DFT results

Crystal, Case, Method, Remark, Result
"HfO₂(1̄11) (monoclinic, hydroxylated, 2.3 terminal OH nm⁻² + 2.3 bridging OH nm⁻²)", "O atom (bonded to H and C, and to Hf of the surface; donating an H bond to O) of intact adsorbed BuOH, coverage 0.76 per nm²", r2SCAN ΔSCF on r2SCAN+rVV10 geometries, "its lab check passed, but had no case like this", "core-level O 1s binding energy (from the vacuum level of the adsorbate-free surface, calibrated to one measured line) 537.94 eV; core-level O 1s binding-energy shift (relative to the substrate's own line) 2.73 eV; initial-state part of the O 1s shift (relative to the substrate's own line) 1.34 eV; final-state (screening) part of the O 1s shift (relative to the substrate's own line) 1.39 eV"
(101) surface of α-cristobalite SiO₂ with a single-silanol density of 4.9 nm⁻², "surface O atom (bonded to Si, and to Hf of the adsorbate; 0.3 Å below the adsorbate-free surface's top heavy atom) beside the adsorbed product of the step O-HfCl3* + tBuOH → O-HfCl2(OtBu)* + HCl (earlier: HfCl4 binds at O-H and loses Cl as HCl), coverage 0.61 per nm²", HSE06 ΔSCF on r2SCAN+rVV10 geometries, "its lab check passed, but had no case like this; the product may have lower forms", "core-level O 1s binding energy (from the vacuum level of the adsorbate-free surface, calibrated to one measured line) 537.10 eV; core-level O 1s binding-energy shift (relative to the substrate's own line) -0.85 eV"
(0001)-oriented α-Al₂O₃ with its surface hydroxylated to 15.3 bridging OH per nm², "O atom (in C8H11O2Si; bonded to C and Si; accepting an H bond from O; one of 2 alike) of the adsorbed product of the step O-H* + SiPh(OMe)3 → O-SiPh(OMe)2* + MeOH, coverage 0.73 per nm²", PBEsol ΔSCF on r2SCAN+rVV10 geometries, "its lab check passed, but had no case like this; the product may have lower forms", "core-level O 1s binding energy (from the vacuum level of the adsorbate-free surface, calibrated to one measured line) 537.00 eV; core-level O 1s binding-energy shift (relative to the substrate's own line) 2.66 eV"